MnCoS2 [P-4m2] by r2SCAN+rVV10 => average DOS within approximately ±0.2 eV of the Fermi level 0.582 states/eV per atom, mean Fermi speed 2.413 10⁵ m/s
FeLa$_{2}$O$_{6}$Zn [R$\bar{3}$], under 20 GPa pressure by AM05 => average DOS within approximately ±0.2 eV of the Fermi level 0.530 states/eV per atom, spin polarization ratio near the Fermi energy -100 %, highest spin magnetic moment among all atomic sites 1.652 Bohr magnetons
In7Pb2 [P-31m] by r²SCAN (remark: doubtful) => average DOS within approximately ±0.2 eV of the Fermi level 0.455 states/eV per atom
CuAuMg6Zn4 [Imm2] by HSEsol => cell volume per atom 17.0 Å3/atom
CdHfN$_{2}$ [I4$_{1}$/amd] by SG4 => cell volume per atom 12.5 Å3/atom
Ge$_{12}$Si$_{3}$Sn [P3m1] by HSE06 => formation enthalpy 0.04 eV atom⁻¹
CsKMg$_{4}$P$_{4}$Rb$_{2}$ [I4mm] by r2SCAN+D3(BJ)-ATM+SOC => average electron effective mass 0.44 m_e
Cl$_{2}$CrF$_{4}$W [C2/m] by r²SCAN => average DOS within approximately ±0.4 eV of the Fermi level 0.399 states/eV per atom, spin polarization ratio near the Fermi energy -42.35 %, highest spin magnetic moment among all atomic sites 3.504 Bohr magnetons